Simulation summary

HfO2 in Pca21, Sc on Hf's site next to Sr on Hf's site
functional: HSE06
remark: the host may rearrange around Sc_Hf–Sr_Hf(+2); the host may rearrange around Sr_Hf(+2)
binding energy (Sc_Hf⁰ + Sr_Hf²⁺ → (Sc_Hf–Sr_Hf)²⁺, energy released on pairing): 0.52 eV